First-principles data

P21/c monoclinic phase of HfO₂ with Sb dopants at 18.8% of cation sites and charge-neutralizing O vacancies at 4.69% of sites, σ = 0, single SQS configuration, Hf₂₆Sb₆O₆₁ by r2SCAN+rVV10 => ⟨Z*⟩ of Sb 4.10 e, ⟨Z*⟩ of Hf 5.24 e, ⟨Z*⟩ of O -2.64 e
Cd_i in amorphous Al₂O₃, q = 0, ensemble mean over amorphous models, lowest-energy site in each by r2SCAN (remark: this method missed its lab check; a learned potential made the glass) => NN distance around Cd 2.37 Å